DFT results

rev-vdW-DF2 run on adsorbate-free β-phase Ga2O3(010), ordered monolayer of the amine C8H19N (R-NH2 → RNH2*, R = octyl), 1.46 molecules per nm², 1 per cell (remark: this kind of calculation missed its lab check; such tilts were far too large) finished: tilt of the tails from the surface normal = 85 degrees
rev-vdW-DF2 run on clean Au(111), ordered monolayer of the thiol C11H24OS (R-SH → RS* + ½ H2, R = 11-hydroxyundecyl), 4.58 molecules per nm², 1 per cell (remark: this kind of calculation missed its lab check; without the metal adatoms that real thiolates bind; such tilts were far too large; without the herringbone reconstruction) finished: tilt of the tails from the surface normal = 39 degrees
rev-vdW-DF2 run on clean Rh(111), ordered monolayer of the thiol C11H24OS (R-SH → RS* + ½ H2, R = 11-hydroxyundecyl), 5.36 molecules per nm², 1 per cell (remark: this kind of calculation missed its lab check; such tilts were far too large) finished: tilt of the tails from the surface normal = 2 degrees
rev-vdW-DF2 run on clean Ir(111), ordered monolayer of the sulfonic acid C12H26O3S (R-SO3H → RSO3* + ½ H2, R = dodecyl), 5.24 molecules per nm², 1 per cell (remark: this kind of calculation missed its lab check; such tilts were far too large) finished: tilt of the tails from the surface normal = 25 degrees
rev-vdW-DF2 run on adsorbate-free rutile-type SnO2(110), ordered monolayer of the amine C18H39N (R-NH2 → RNH2*, R = octadecyl), 2.33 molecules per nm², 1 per cell (remark: this kind of calculation missed its lab check; sensitive to the slab's thickness; such tilts were far too large) finished: tilt of the tails from the surface normal = 66 degrees
rev-vdW-DF2 run on clean Re(0001), ordered monolayer of the thiol C8H18S (R-SH → RS* + ½ H2, R = octyl), 3.81 molecules per nm², 1 per cell (remark: this kind of calculation missed its lab check; such tilts were far too large) finished: tilt of the tails from the surface normal = 47 degrees
rev-vdW-DF2 run on clean Co(0001), ordered monolayer of the phosphonic acid C10H6F17O3P (R-PO(OH)2 → RPO3* + H2, R = 1H,1H,2H,2H-perfluorodecyl), 2.72 molecules per nm², 1 per cell (remark: this kind of calculation missed its lab check; such tilts were far too large) finished: tilt of the tails from the surface normal = 47 degrees